* In2Ag3Y (#164): r2SCAN, for the best-conducting or the mean polarisation energy of the lowest plasmon for the best-conducting or the mean polarisation 11.23 eV
* CaScO2 (Fd-3m): r2SCAN, for the best-conducting or the mean polarisation energy of the lowest plasmon for the best-conducting or the mean polarisation 2.83 eV
* Sc4SiN3 (P63/mmc): r2SCAN, for the best-conducting or the mean polarisation (remark: above a zero of ε1 at 2.37 eV that is too damped to count) energy of the lowest plasmon for the best-conducting or the mean polarisation 13.55 eV
* Ga3Mg6Li (#186): r2SCAN, for the best-conducting or the mean polarisation energy of the lowest plasmon for the best-conducting or the mean polarisation 12.27 eV
* In2Ag3Sc (#194): r2SCAN, for the best-conducting or the mean polarisation energy of the lowest plasmon for the best-conducting or the mean polarisation 10.59 eV
* In3O4 (Fd-3m): r2SCAN+rVV10, for the best-conducting or the mean polarisation energy of the lowest plasmon for the best-conducting or the mean polarisation 2.05 eV
* Sc4Lu2SiS5 (#8): r2SCAN, for the best-conducting or the mean polarisation (remark: above a zero of ε1 at 1.81 eV that is too damped to count) energy of the lowest plasmon for the best-conducting or the mean polarisation 18.87 eV
* Al20Si4P15 (#51), wavelength: 555, thickness: 200: PBEsol, for the best-conducting or the mean polarisation (remark: above a zero of ε1 at 1.09 eV that is too damped to count) energy of the lowest plasmon for the best-conducting or the mean polarisation 16.36 eV
* SnCu2Mg2Ge (#115): r2SCAN, for the best-conducting or the mean polarisation energy of the lowest plasmon for the best-conducting or the mean polarisation 2.13 eV
* Sr3Fe2Nb4O11 (P4/mmm), wavelength: 633, thickness: 10: r2SCAN, for the best-conducting or the mean polarisation (remark: above a zero of ε1 at 1.47 eV that is too damped to count) energy of the lowest plasmon for the best-conducting or the mean polarisation 13.09 eV
* Al5Ni2Te2 (#164): r2SCAN, for the best-conducting or the mean polarisation (remark: above a zero of ε1 at 1.39 eV that is too damped to count) energy of the lowest plasmon for the best-conducting or the mean polarisation 16.75 eV
* ZnPr2Sb4 (#115): r2SCAN, for the best-conducting or the mean polarisation (remark: above a zero of ε1 at 1.54 eV that is too damped to count) energy of the lowest plasmon for the best-conducting or the mean polarisation 14.41 eV
* PaMn2 (P63/mmc): r2SCAN, for the best-conducting or the mean polarisation (remark: above a zero of ε1 at 1.04 eV that is too damped to count) energy of the lowest plasmon for the best-conducting or the mean polarisation 15.85 eV
* PbLuMn2Te8 (P4mm), wavelength: 633, thickness: 10: r2SCAN+rVV10, for the best-conducting or the mean polarisation energy of the lowest plasmon for the best-conducting or the mean polarisation 2.05 eV
* NbLi2Na2O4 (#13): r2SCAN, for the best-conducting or the mean polarisation energy of the lowest plasmon for the best-conducting or the mean polarisation 1.89 eV
* Cu10Si3 (#215): r2SCAN, for the best-conducting or the mean polarisation (remark: above a zero of ε1 at 0.62 eV that is too damped to count) energy of the lowest plasmon for the best-conducting or the mean polarisation 16.36 eV